First-principles data

GGA-PBEsol predicts that MoZrO₅ [Pmn2₁] (remark: doubtful) has a reciprocal of the direction-averaged inverse hole effective mass of 3.102 m₀. TASK gives ordered Ga₁.₅Al₀.₅O₃ [Cm] (-1.5% (010) biaxial strain) (remark: doubtful) a reciprocal of the direction-averaged inverse hole effective mass of 3.622 m₀. LDA predicts that BiScAl2O6 [I-42m] has a reciprocal of the direction-averaged inverse hole effective mass of 0.973 m₀. PBE+D4 predicts that Al₅GaAs₆ [Pmm2] (-3% (001) biaxial strain) has a reciprocal of the direction-averaged inverse hole effective mass of 0.321 m₀. GGA-PBEsol gives SnHf₃O₈ [Amm2] a reciprocal of the direction-averaged inverse hole effective mass of 1.462 m₀. PBE+D3 gives ordered Sr₀.₅Ca₀.₅O [P-6m2] (under uniaxial strain of +2% in the [1-100] direction, other dimensions fixed) a reciprocal of the direction-averaged inverse hole effective mass of 0.798 m₀, a strain energy of 3.139 meV atom⁻¹ and a uniaxial stress (+ tensile, − compressive) of 3.164 GPa. GGA-PBE gives SrAl6HfO12 [C2] (+0.75% biaxial strain in the (001) plane) a reciprocal of the direction-averaged inverse hole effective mass of 3.284 m₀, a strain energy of 0.279 meV atom⁻¹ and a ⟨σ∥⟩ (tension positive) of 0.780 GPa. GGA-PBEsol gives a sheet of MoSSe (+2% biaxial strain in its plane) a reciprocal of the direction-averaged inverse hole effective mass of 3.110 m₀, a strain energy of 10.80 meV atom⁻¹ and a mean normal membrane stress (tension positive) of 2.948 N/m.